Simulation summary

Calculations on V2W in I4/mmm, tetragonal (lattice fixed to that of Ta2W) with r2SCAN meta-GGA yield a mean distance to the nearest neighbour of 2.780 Å and a mean distance from the V site to its 14 nearest neighbours of 3.012 Å.